We ran GGA-PBEsol on S<sub>6</sub>SeSn<sub>4</sub>Te in Cm and found that its theoretical energy of the lowest unoccupied state relative to the highest occupied state is 0.124 eV.

We ran DD-RSH-CAM on the point defect V<sub>Al</sub><sup>0</sup> (site 3 of 4) in Al<sub>4</sub>GaN<sub>5</sub> in Cm (50 atoms per supercell) and found that its theoretical energy of the lowest unoccupied state relative to the highest occupied state is 2.163 eV, its total magnetic moment per cell is 3 Bohr magnetons and its highest spin magnetic moment among all atomic sites is 0.612 Bohr magnetons.

When a neutral Si vacancy (site 2 of 6) in SnSi3 in P1 (32-atom cell) is calculated with HSE06 hybrid DFT, the theoretical energy of the lowest unoccupied state relative to the highest occupied state is 0.000 eV.

We ran HISS on FLiO<sub>4</sub>PV in P-1 and found that its theoretical energy of the lowest unoccupied state relative to the highest occupied state is 4.604 eV and its highest spin magnetic moment among all atomic sites is 1.672 Bohr magnetons.

When the point defect In<sub>Sn</sub> in SSeSn in P6<sub>3</sub>mc (site fraction 1/8) is calculated with r2SCAN+D3(BJ), the theoretical energy of the lowest unoccupied state relative to the highest occupied state is 0.000 eV.

We ran mBEEF on the point defect Ni<sub>Si</sub> (site 1 of 2) in BaSiO<sub>3</sub> (barium metasilicate) in R-3m (16.7% Ni doping) and found that its theoretical energy of the lowest unoccupied state relative to the highest occupied state is 1.939 eV.

When the point defect In<sub>Zn</sub> (site 2 of 3) in HgSe<sub>2</sub>Te<sub>2</sub>Zn<sub>3</sub> in R3m (site fraction 1/12) is calculated with r2SCAN+rVV10, the theoretical energy of the lowest unoccupied state relative to the highest occupied state is 0.000 eV.

When the point defect V<sub>Te</sub><sup>0</sup> (site 5 of 5) in Ge<sub>4</sub>SeSn<sub>2</sub>Te<sub>5</sub> in P1 (24 atoms per supercell) is calculated with GGA-PBEsol, the theoretical energy of the lowest unoccupied state relative to the highest occupied state is 0.000 eV.

When Hg substituting for Ga in Ga4SnSb2Te in I-42m (1 in 16) is calculated with DFT-LDA, the theoretical energy of the lowest unoccupied state relative to the highest occupied state is 0.000 eV.

When O<sub>3</sub>RuTi in R-3 is calculated with GGA-PBEsol, the theoretical energy of the lowest unoccupied state relative to the highest occupied state is 0.184 eV.

We ran HSE06 hybrid DFT on the point defect C<sub>O</sub> in ceria (cerium dioxide) (3.85% C doping) and found that its theoretical energy of the lowest unoccupied state relative to the highest occupied state is 1.333 eV, its total magnetic moment per cell is 2 Bohr magnetons and its highest spin magnetic moment among all atomic sites is 0.744 Bohr magnetons.

We ran optB88-vdW on the point defect Rh<sub>Te</sub> in InSiTe<sub>3</sub> in P-31m (16.7% Rh doping) and found that its theoretical energy of the lowest unoccupied state relative to the highest occupied state is 0.000 eV.